DFT results

crystal; symmetry; case; functional; remark; result
LaScN2; No. 166; -; r²SCAN; -; formation energy -1.66 eV per atom
PbHg2Sc3Hf3N5; P3m1; -; GGA-PBEsol; -; volume 14.5 Å³ per atom
Mn13Ge2I24; No. 1; -; r2SCAN+U+rVV10; the magnetic order is undecided; net magnetic moment 0.13 μB per atom
BaSrBiTaO6; No. 7; -; r²SCAN; -; formation energy -2.76 eV per atom
Pt3AuBi5Te3; No. 156; -; r2SCAN+D4; -; net magnetic moment 0.00 μB per atom
Ga2GeSe2Br2; R-3m; -; r2SCAN+rVV10; -; net magnetic moment 0.00 μB per atom
YZr2N5; P4/mmm; -; r²SCAN; -; bulk modulus 168 GPa
Zr2W3Os; No. 166; (10-14)-oriented surface; r²SCAN; -; surface energy 3.08 J/m²